DFT results

crystal & system & functional & minimum interatomic distance between Cl of the adsorbed molecule and Zr of the substrate surface [Å] & minimum interatomic distance between O of the adsorbed molecule and Zr of the substrate surface [Å] & minimum interatomic distance between Mo of the adsorbed molecule and O of the substrate surface [Å] & Mo height of the precursor above the pristine layer's top heavy atom [Å] & Bader net charge of the adsorbate [e] \\
\hline
hydroxylated monoclinic ZrO2(-111), with 4.5 bridging OH per nm² & MoO2Cl2 adsorbed on a full inhibitor layer of ethanol (bound by EtOH + OH* → C2H5O* + H2O; 4.5 per nm²), less one molecule per cell,, 1.33 nm² cell & r2SCAN+rVV10 & 2.69 & 2.25 & 2.02 & -1.3 & -0.28 \\